GGA-PBEsol gives AlC4HfNb2 (Pmmm, No. 47) a density of states within about 0.2 eV of the Fermi energy of 0.245 states/eV per atom, a GH of 178.6 GPa, a VRH-averaged elastic modulus E of 439.9 GPa, a ν_VRH of 0.231, a polycrystalline P-wave velocity of 7.843 km s⁻¹ and a shear sound speed (polycrystalline) of 4.637 km s⁻¹.